DFT results

Calculations on a free-standing (101) slab of tetragonal (P42/nmc) ZrO2 with 3 cation layers (indexed on a 3.6 × 3.6 × 5.2 Å cell, with 4 × (O replaced by 2 F) on each face per 45 Å² cell) with r2SCAN+rVV10 (remark: not checked against measurements; it may have no barrier to the lower form; only metastable) yield an E − E_min (E_min: lowest energy found for this film) of 163 meV per cation.